How well do first-principles methods describe RhF6 (Im-3m)?

Density. In the lab it is 3.1 g/cm³ (cubic, 298 K). Calculations give 2.78 g/cm³ with r2SCAN.